First-principles data

In experiments on unstrained GeS (Pnma), the band gap is 1.65 eV. When GeS in R3m (-1% uniaxial strain along [0001]) is calculated with PBEsol0 (remark: doubtful: the step to a band edge, which was taken from another method's bands, may not hold here), the calculated bandgap energy is 0.68 eV.

When R-phase BFO (+0.75% biaxial strain parallel to (0001)) is calculated with SevenNet-l3i5 (machine-learned potential), the total energy per atom referenced to zero strain is 1.197 meV/atom and the mean in-plane normal stress in the tension-positive convention is 1.967 GPa.